Calculated properties

With r2SCANh, we obtain for the neutral Al vacancy (site 4 of 4) in InAl2N3 in No. 156 (36-atom cell) a net spin moment of the cell of 2.995 μB and a largest spin moment on one atom of 0.484 μB.

Calculations on a neutral W-on-Mo antisite in TaWMo2Se8 in P-6m2 (36-atom cell, from the pure elements) with LDA (remark: doubtful: it includes the strain energy of another functional's geometry) yield a formation energy of 0.47 eV.

Calculations on YTaS6 in Pm with PBE+D3(BJ) yield a volume of 20.2 Å³/atom.

Calculations on a sheet of Pt4Se3S3Te2 with SCAN (remark: doubtful) yield an electron affinity of 4.66 eV.